First-principles data

## Mo6SnSe8 in R-3, neutral Mo interstitial, 30-atom cell, from the pure elements
DFT (PBEsol) results
energy of formation: 1.2 eV

## orthorhombic Tl3FeCl5 in Fmmm, no. 69, neutral missing thallium atom (14-fold site), 36-atom supercell, elemental reference states
PET-OMat-S (machine-learned potential) results
energy of formation: 0.6 eV

## SrPb2Te3 in P-3m1, neutral Te vacancy (next to 3 Pb and 3 Sr), 24-atom cell, from the pure elements
r2SCAN meta-GGA results
energy of formation: 3.2 eV

## Ge3Bi2S6 in R3m, neutral S vacancy (site 1 of 6), 33-atom cell, from the pure elements
r2SCAN+SOC results
remark: doubtful: it includes the strain energy of another functional's geometry
energy of formation: 1.3 eV

## rhombohedral RuAgBi2O6 in R3, no. 146, neutral fluorine in an interstitial position, 30-atom supercell, elemental reference states
SevenNet-0 (machine-learned potential) results
energy of formation: -1.6 eV

## tetragonal Au4Zn3In in P4/mmm, no. 123, neutral missing zinc atom (site 2 of 3), 32-atom supercell, elemental reference states
r2SCAN+SOC results
remark: doubtful: it includes the strain energy of another functional's geometry
energy of formation: 0.5 eV

## Pt4Cu3Sn in I4/mmm, neutral Cu vacancy (next to 4 Cu and 8 Pt), 32-atom cell, from the pure elements
r2SCAN meta-GGA results
energy of formation: 1.3 eV

## monoclinic ordered PbS0.625Se0.375 in Pm, no. 6, neutral missing lead atom (site 1 of 8), 32-atom supercell, elemental reference states
HSE06 hybrid DFT results
remark: doubtful: it includes the strain energy of another functional's geometry
energy of formation: 2.7 eV

## orthorhombic TiMoNi2Al4 in Pmm2, no. 25, neutral missing aluminum atom (next to 6 Al, 2 Mo, 2 Ni and 2 Ti), 32-atom supercell, elemental reference states
r2SCAN meta-GGA results
energy of formation: 2.0 eV

## tetragonal YTiGe in I4/mmm, no. 139, neutral germanium-on-titanium antisite, 30-atom supercell, elemental reference states
SevenNet-l3i5 (machine-learned potential) results
energy of formation: 0.0 eV

## orthorhombic Cu2HgGeSe2Te2 in Fmm2, no. 42, neutral missing germanium atom, 32-atom supercell, elemental reference states
HSE06 hybrid DFT results
remark: doubtful: it includes the strain energy of another functional's geometry
energy of formation: 3.1 eV

## rhombohedral MgPd3In3 in R-3m, no. 166, neutral missing palladium atom, 28-atom supercell, elemental reference states
PET-OMat-S (machine-learned potential) results
energy of formation: 1.1 eV

## Zn3Al in P4/mmm, neutral Zn vacancy (next to 4 Al and 8 Zn), 32-atom cell, Al-rich
MACE-MPA-0 (machine-learned potential) results
energy of formation: 0.3 eV

## tetragonal CaCuBN in P4/nmm, no. 129, neutral missing copper atom, 32-atom supercell, elemental reference states
DFT-LDA results
remark: doubtful: it includes the strain energy of another functional's geometry
energy of formation: 1.2 eV

## trigonal Ni2AuInSb in P3m1, no. 156, neutral missing gold atom, 45-atom supercell, elemental reference states
DFT-LDA results
remark: doubtful: it includes the strain energy of another functional's geometry
energy of formation: 1.1 eV

## ScHf2B6 in P-31m, neutral Sc-on-Hf antisite, 27-atom cell, from the pure elements
DFT (PBEsol) results
energy of formation: 0.7 eV

## tetragonal Sr4Au3Bi in I4/mmm, no. 139, neutral missing gold atom (8-fold site), 32-atom supercell, elemental reference states
r2SCAN+D4 results
energy of formation: 1.4 eV

## Mg2PdZn5 in I4/mmm, neutral Mg vacancy, 32-atom cell, from the pure elements
HSE06 hybrid DFT results
remark: doubtful: it includes the strain energy of another functional's geometry
energy of formation: 0.8 eV

## orthorhombic La4PdSn3 in Pmm2, no. 25, neutral tin-on-lanthanum antisite (next to 2 La, 2 Pd and 5 Sn), 32-atom supercell, elemental reference states
DFT (PBEsol) results
energy of formation: 1.6 eV

## cubic V6AuSi in Pm-3, no. 200, neutral gold-on-vanadium antisite, 32-atom supercell, elemental reference states
MACE-MPA-0 (machine-learned potential) results
energy of formation: 1.0 eV

## TaW2Mo3 in P4/mmm, neutral W vacancy, 24-atom cell, from the pure elements
DFT (PBEsol) results
remark: doubtful
energy of formation: 4.1 eV

## In5Sn2 in C2/m, neutral In vacancy (site 1 of 3), 28-atom cell, In-rich
HSE06 hybrid DFT results
remark: doubtful: it includes the strain energy of another functional's geometry
energy of formation: 0.3 eV

## GaAl5As3Sb3 in Cm, neutral Sb vacancy (site 3 of 3), 24-atom cell, from the pure elements
DFT (PBEsol) results
remark: doubtful: it relaxed to a cell whose proportions differ from the given one's by over 8%
energy of formation: 3.0 eV

## trigonal V6Ge2P in P31m, no. 157, neutral vanadium-on-germanium antisite, 27-atom supercell, elemental reference states
OFR2 results
remark: doubtful: it includes the strain energy of another functional's geometry
energy of formation: 1.1 eV